Task: estimate the HSE06 (partly with r2SCAN force constants) + T-matrix and Boltzmann transport result for Pt_Si in 4H-carborundum (4H phase, 1×10²⁰ cm⁻³ defects on Si h sites, charge state +2, without free-carrier scattering) (remark: the same calculation in r2SCAN missed its lab check on dopants that give free carriers; the defect's scattering is probably a little low; from a small supercell, whose images affect the defect strongly).
Answer: average rate of phonon scattering by defects at 2 THz from bond-stiffness changes alone 0.081 ns⁻¹, average rate of phonon scattering by defects at 3 THz from bond-stiffness changes alone 0.43 ns⁻¹, average rate of phonon scattering by defects at 4 THz from bond-stiffness changes alone 1.5 ns⁻¹, average rate of phonon scattering by defects at 6 THz from bond-stiffness changes alone 13 ns⁻¹, average rate of phonon scattering by defects at 8 THz from bond-stiffness changes alone 120 ns⁻¹ and average rate of phonon scattering by defects at 12 THz from bond-stiffness changes alone 68 ns⁻¹